According to transition-state theory on PBEsol, a single Rh adatom at an A step (with a square microfacet), with Zn in every second site of its edge, of Rh(111) (remark: the same calculation in r2SCAN+rVV10 missed its lab check on barriers; the added element's arrangement is assumed) has a terrace diffusion hop rate per path at 25 °C of 5.4e+09 s⁻¹, a terrace diffusion hop rate per path at 100 °C of 1.8e+10 s⁻¹ and a terrace diffusion hop rate per path at 250 °C of 6.9e+10 s⁻¹.
At the r²SCAN+rVV10 level, H-terminated Si(111) (one H per top Si atom) with 5.2 H per nm² replaced by F (1.15 nm² cell) (remark: this method missed its lab check on level shifts) shows an E_VBM − E_vac for the upper half of the slab of -6.10 eV and a local LUMO energy in the slab's upper half (vacuum level as zero) of -4.88 eV.
According to HSE06 on r²SCAN geometries, an O atom (bonded to 4 Ga; 3.38 Å from the defect) at interstitial H (charge -1; as a hydroxyl; nearest metals Ga at 2.4 Å, Ga at 2.6 Å, Ga at 2.7 Å, Ga at 2.8 Å and Ga at 2.9 Å) in am-Ga2O3 (remark: such values missed their lab check; a learned potential made the glass; metals trap two of the electrons, and in HSE06 such forms are almost never as stable as charge +1; includes a lasting rearrangement of the glass; the sign means little, as η is near 1) has a ¹⁷O quadrupolar coupling constant C_Q of 1.23 MHz.
According to DD-PBE0, a single N-for-O substitution in an amorphous oxide with cation composition In:Ga:Zn = 2:1:1 (at an O site originally bonded to Ga at 1.83 Å, Ga at 1.88 Å, In at 2.12 Å) (remark: a learned potential made the glass; not checked against measurements, and a related check on crystals missed; a single hole may be bound too weakly; one site in one model) has an effective U of the defect of -0.20 eV.
According to DFT (PBEsol), wurtzite GaN doped with 8.33% Gd on the cation sites (stress-free, one quasi-random Ga44Gd4N48 cell, uniform polarization reversal through the layered hexagonal structure) (remark: the same calculation in r2SCAN+rVV10 missed its lab check; real films switch at far lower fields) has a forward-switching intrinsic E_c, from the steepest gradient of the energy–polarization path of 34.9 MV/cm and an E_c,int from the path's maximum slope, backward direction of 34.9 MV/cm.
According to PBEsol + a Boltzmann size-effect model, beta-ZrSi [Cmcm] (averaged over orientations, single crystal with fully diffuse surfaces) (remark: not checked against measurements; its bulk resistivity comes from a calculation that missed its lab check) has a resistivity of a 5 nm wide square wire at 295 K of 58.0 μΩ-cm, a resistivity of a 10 nm wide square wire at 295 K of 35.0 μΩ-cm, a resistivity of a 20 nm wide square wire at 295 K of 23.2 μΩ-cm and a resistivity of a 50 nm wide square wire at 295 K of 16.1 μΩ-cm.
According to rev-vdW-DF2, a 4-layer stack of BN in Ab Bc Ab Bc stacking (sites lettered from the bottom, anions in capitals) (remark: not checked against measurements) has an in-plane lattice parameter a constrained to the monolayer value of 2.509 angstrom, an interlayer binding energy per van der Waals gap of 21.15 meV/Å^2, a ΔV (top vacuum − bottom vacuum) of 133.8 mV and an out-of-plane polarization P_2D (positive upward) of 1.185 pC/m.
According to rev-vdW-DF2, a supported Ni_4 cluster on bare α-Al2O3(0001) (lowest form found, unreacted with the surface) (remark: the same calculation in r2SCAN+rVV10 missed its lab check; the flat form isn't level) has a per-atom dissociation energy of the supported cluster into isolated adatoms of 1.40 eV, an energy cost of splitting off one atom as an isolated adatom of 2.07 eV, an energy per atom relative to the bulk metal of 1.71 eV and a ΔE of fission into supported clusters of size 2 and 2 of 1.65 eV.
According to B2GP-PLYP-D3(BJ)//ωB97X-D3(BJ), the gas-phase dissociative electron attachment e⁻ + CoCp(C2H4)2 → Co(C2H4)2⁻ + Cp (remark: not checked against measurements; the double hybrid and the other functionals disagree; spin-contaminated) has a thermodynamic threshold energy at 0 K of 4.03 eV.
At the optB88-vdW//r²SCAN+rVV10 level, the reaction O-H* + Ru(EtCp)2 → O-Ru(EtCp)* + EtCpH (Ru(EtCp)2 = bis(ethylcyclopentadienyl)ruthenium) at a full inhibitor layer of benzoic acid (bound by PhCOOH + OH* → C7H5O2* + H2O; 0.7 per nm²) on methylated amorphous SiO2 with 2.8 × 10¹⁴ Si-CH3/cm² and 1.4 × 10¹⁴ OH/cm² (SiOCH model) (1.45 nm² cell) (remark: not checked against measurements; one patch of a glass that a learned potential made; the separated products may be too high; the slab may have a lower form) shows an energy of the separated products relative to the separated reactants of 2.01 eV.
At the CCSD(T)//PBE0-D3(BJ) level, the gas-phase reaction SiMe3(NHiPr) → SiHMe3 + HN=CMe2 (remark: not checked against measurements) shows a reaction enthalpy change, ΔH_rxn (298 K) of 134.9 kJ/mol.
According to TASK on r²SCAN geometries, boron-doped diamond (Fd-3m, 1.56% of C sites substituted, 2.8×10²¹ cm⁻³) (periodic array of neutral dopants, at the undoped r2SCAN lattice, no spin-orbit coupling) (remark: not checked against measurements) has a band velocity at E_F normalised to the undoped value after correction for band folding by the dopant array of 0.98, a band-unfolding weight on the Fermi surface of 91 %, a projection of the band onto B atoms at the Fermi surface of 4.8 % and a projection of the pristine host band onto the atom the dopant replaces, at the Fermi surface of 1.6 %.
At the r²SCAN on r²SCAN+rVV10 geometries level, a surface Mo atom (bonded to 10 Mo, and to 2 Cl and P of the adsorbate; 0.3 Å above the adsorbate-free surface's top heavy atom) beside reacted PCl3 (split into P (on Mo) and 3 × Cl (on Mo)) on pristine molybdenum (110) substrate (coverage 0.89 per nm²) (remark: other products may be lower) shows a ground-state partial charge on Mo from Bader analysis of 0.46 e and a Mo Bader charge (core-hole state, incl. hole charge) of 0.03 e.
At the ωB97M-V/SMD//B3LYP-D4 with no outer waters level, the aqueous conversion of [In(C2H7NO)2(H2O)2]³⁺ (distorted octahedral, singlet, ligand bound by 2 alcohol OH and 2 amine N, protonated at coordinated alcohol O ×2) to [In(C2H7NO)(C2H8NO)(OH)(H2O)3]³⁺ (octahedral, singlet, ligand bound by 1 alcohol OH and 1 amine N, protonated at alcohol O, amine N and coordinated alcohol O) (balanced by liquid water; ligand, in any protonation state: ethanolamine) (remark: not checked against measurements) shows a standard free energy change ΔG° at 25 °C of 25.1 kJ/mol.
According to r²SCAN + T-matrix and Boltzmann transport, H on N's site in β-Si3N4 [P63/m] (2c (on the threefold axis) N site, charge +2, no free-carrier scattering, 1e20 defects/cm³) (remark: this method missed its lab check on dopants that give free carriers; the defect's scattering is probably a little low; this method makes the pure crystal's conductivity far too high; rough, as a distortion around the defect is nearly unstable) has a mean defect scattering rate of 2 THz phonons of 0.75 ns⁻¹, a mean defect scattering rate of 3 THz phonons of 13 ns⁻¹, a mean defect scattering rate of 4 THz phonons of 75 ns⁻¹, a mean defect scattering rate of 6 THz phonons of 100 ns⁻¹, a mean defect scattering rate of 8 THz phonons of 120 ns⁻¹ and a mean defect scattering rate of 12 THz phonons of 120 ns⁻¹.
At the r²SCAN+rVV10 level, a free-standing (001) film of 6 cation layers cut from tetragonal (P42/nmc) HfO2 (indexed on a 3.6 × 3.6 × 5.2 Å cell, with 3 H2O taken up on each face per 25 Å² cell) (remark: not checked against measurements; the film left that phase as it relaxed, and what it became depends on the search) shows a half the slab's total excess 2D stress along the 5.04 Å lattice vector (tensile positive) of -7.92 N/m, a half the slab's total excess 2D stress perpendicular to the 5.04 Å lattice vector (tensile positive) of -6.50 N/m and a magnitude of the shear component of the excess stress per face along the 5.04 Å axis of 0.71 N/m.
At the CCSD(T)//ωB97X-D3(BJ) level, the gas-phase dissociative electron attachment e⁻ + MoMeF2 → MoF2 + CH3⁻ (remark: not checked against measurements) shows a thermodynamic threshold energy at 0 K of 2.55 eV.
According to vdW-DF2, SiI4 on the 0.25 ML hcp-O (2×2) precovered Ru(0001) surface (coverage 0.99 per nm², intact) (remark: at best metastable, as a reacted form is lower in r2SCAN+rVV10) has a shortest Si(adsorbate)-O(surface) bond length of 1.73 angstrom.
According to transition-state theory on RPBE//r²SCAN+rVV10, the reaction C2H2(g) → C2H2* (addition to dangling bonds; one C atom bonds to each site) at the two atoms of one dimer (bare Ge and bare Ge) on unpassivated, adsorbate-free Si(001) surface, 2×1 (2.36 nm² cell) (remark: r2SCAN+rVV10 missed its lab check on barriers) has a log10(rate/s⁻¹) per free site from the gas at 1 Torr, 400 °C of 1.3, a log10(rate/s⁻¹) per free site from the gas at 1 Torr, 600 °C of 1.7, a log10(rate/s⁻¹) per free site from the gas at 1 Torr, 800 °C of 1.9 and a log10(rate/s⁻¹) per free site from the gas at 1 Torr, 1000 °C of 2.1.
At the LAK + Boltzmann transport with a constant mean free path level, Ge1 Ni2 Sr1 [P63/mmc] (r2SCAN structure) (remark: not checked against measurements) shows a transverse ordinary magnetoresistance Δρ/ρ_0 (three-axis mean, B × mean free path = 100 T·nm) of 0.80 %, a transverse ordinary magnetoresistance Δρ/ρ_0 (three-axis mean, B × mean free path = 1000 T·nm) of 17 %, a relative resistivity change from orbital motion in a longitudinal magnetic field, averaged over three axes at Bℓ = 100 T nm of 0.32 % and a relative resistivity change from orbital motion in a longitudinal magnetic field, averaged over three axes at Bℓ = 1000 T nm of 3.0 %.
At the DFT (r2SCAN) level, Mg-doped polar orthorhombic Hf0.5Zr0.5O2 (Pca2₁) with Mg on 3.12% of cation sites and charge-compensating vacancies on 1.56% of O sites ((001) film at -2% biaxial strain, one quasi-random Zr16Hf15MgO63 cell, uniform polarization reversal through the tetragonal structure) (remark: not checked against measurements) shows a ferroelectric switching barrier of 52.6 meV per formula unit, an energy of the switched state referenced to the as-built state, dopants staying on the same sites of 12.5 meV per formula unit and a spontaneous polarization P_s (half the switched charge along c) of 54.3 μC/cm².
According to r²SCAN+rVV10 on rescaled rev-vdW-DF2 geometries, Si-terminated ZrSi2(021) with one Zr atom 4.6 Å below the surface replaced by Ge (axes c < a < b) (remark: the same calculation in rev-vdW-DF2 missed its lab check on pure metals; metastable, as a structure with a displaced host atom lies lower) has a reaction energy ΔE for host + Ge(s) → Ge-substituted host + Zr(s) of 5.04 eV.
According to RPBE//rev-vdW-DF2, an adlayer of NH on Si-terminated TaSi2(10-12) (1.53 nm² cell) (remark: not checked against measurements; the surface itself rearranges) has an average formation energy per adsorbed species at 17.7 per square nanometre, relative to NH3 and H2 in the gas phase of 0.30 eV.
According to ωB97M-V without VV10//ωB97X-D3(BJ), gaseous SbF4 (name: antimony tetrafluoride) (remark: not checked against measurements) has a rotationally averaged electronic polarisability in the static limit of 5.98 Å3.